According to r²SCAN+SOC, TiNiSi-type LaPdSn has an electronic density of states near the Fermi level (within about 0.4 eV) of 0.661 states/eV per atom.